Calculated properties

Formula; Case; Theory; Remark; Result
SiGe etching by aqueous OH⁻ plus N(CH3)4⁺ (cluster SiH(GeH3)2-GeH3, Si-Ge bond broken); 3 additional explicit water molecules, 1 M preassociated etchant, associative pathway; PBE0-D3(BJ)/SMD//B3LYP-D4; this method missed its lab check; "Gibbs free energy of association of the separated reactants into the reactant complex at 25 °C 24.6 kJ mol⁻¹; activation free energy from the separated reactants to the first transition state (Si–O bond formation) at 25 °C 52.1 kJ mol⁻¹; Gibbs energy change from the separated reactants to the first intermediate (adduct) at 25 °C 27.2 kJ mol⁻¹; Gibbs energy of the 2nd intermediate with respect to the infinitely separated reactants at 25 °C (bond ruptured, new group attached to the centre) 20.1 kJ mol⁻¹; TS3 free energy referenced to the free reactants (H transfer, 25 °C) 27.5 kJ mol⁻¹; product-complex free energy at 25 °C, referenced to the free reactants -33.9 kJ mol⁻¹"
corundum (aluminum(III) oxide); chlorine-calcium pair (Cl_O–Ca_Al), charge +1, spin 1/2, about C1 symmetry, nucleus: Al with 6 O at 1.80 to 2.04 Å, 2.01 Å from the atom with the most spin; r2SCAN on HSE06 geometries; -; "²⁷Al quadrupolar coupling constant 5.34 MHz; spin density integrated over the atom's Voronoi cell -0.006 electrons"
zinc-blende gallium monophosphide; antisite gallium on the phosphorus sublattice (Ga_P), charge 0, spin 1, about C3v symmetry, nucleus: Ga with 4 Ga at 2.35 to 2.50 Å, part of the defect and with the most spin; HSE06 hybrid DFT; the ground state is unsure; "spin density integrated over the atom's Voronoi cell 0.547 electrons; PAW-sphere s spin population of the atom -0.002 electrons; PAW-sphere p spin population of the atom 0.467 electrons; Nd↑ − Nd↓ in the atom's PAW sphere 0.025 electrons"
F diffusion from a deeper to a shallower site at Si/Ti-terminated TiSi(210); axes b < c < a, 1.0 F atoms/nm², from its most stable site up to 2.15 Å deep to that on the surface; r2SCAN+rVV10 + harmonic transition-state theory on rescaled rev-vdW-DF2 geometries and vibrations; "not checked against measurements; a host atom moved far off its site"; "common logarithm of the first-order rate constant (s⁻¹) at 200 °C 8.5; common logarithm of the first-order rate constant (s⁻¹) at 300 °C 9.3; common logarithm of the first-order rate constant (s⁻¹) at 400 °C 9.8"
NH3* → NH2* + H* step on Mo(110) with a PhCH3 precoverage of 1.1 nm⁻²; cell cross-section 1.75 nm^2; rev-vdW-DF2; not checked against measurements; reaction energy at infinite separation of the adsorbed species -0.94 eV
Hf0.5Zr0.5O2:Ce (Pca2₁, Ce on 6.25% of cation sites); polar-phase (001) in-plane lattice, ε∥ = +3%, this phase in its lowest-energy epitaxial orientation, single quasirandom Hf15Zr15Ce2O64 supercell; DFT (PBEsol); not checked against measurements; ΔE vs. polar Pca21 film -19.2 meV per formula unit
system of one P atom and a single unsupported 1H-WSe2 sheet without defects; transition-state structure for through-plane transport; r2SCAN+rVV10; bonds of the sheet break open; "perpendicular distance to the sheet mid-plane 0.01 Å; Bader effective charge of P -0.27 e; local magnetic moment of P (PAW sphere) 0.04 Bohr magnetons; minimum guest-to-sheet phosphorus–tungsten distance r_min 2.26 Å; minimum guest-to-sheet phosphorus–selenium distance r_min 2.32 Å; greatest distance by which a membrane atom is displaced 0.72 Å"
amorphous SrTiO3; reaction Sr-O + HCl → Sr-Cl + H-O of one molecule with one Sr-O bond, at one 2.48 Å bond picked for a low transition state, with the attacked Sr bonded to 7 O, and the leaving O to 1 Ti and 3 Sr at angles of 96°, 98° and 156° to the bond; PBE0-D3(BJ) on r2SCAN+rVV10 geometries; a learned potential made the glass; theoretical zone-centre energy gap of the cell prior to the molecule's arrival 5.25 eV